First-principles data

Crystal & Space group & Case & Functional & Remark & Result \\
\hline
SnY3N & Pm-3m & - & r2SCAN & doubtful: two programs disagree under PBEsol & mean distance to the nearest neighbour 2.594 Å; mean distance from the Sn site to its 12 nearest neighbours 3.388 Å \\
GaIn2As3 & C2/m & fixed In2GaSb3 cell & PBEsol & - & mean distance to the nearest neighbour 2.626 Å; mean distance from the As site to its 8 nearest neighbours 3.200 Å \\
AuAgMo16 & C2/m & fixed Ta16AgAu cell & r2SCAN & doubtful: the cells may differ in a second way, such as a distortion that only some of them made, so their differences needn't come from the stated change & mean distance to the nearest neighbour 2.687 Å \\
In3Al3As4Bi2 & Cm & fixed In3Al3As4Sb2 cell & r2SCAN & - & mean distance to the nearest neighbour 2.547 Å; mean distance from the Bi site to its 4 nearest neighbours 2.727 Å \\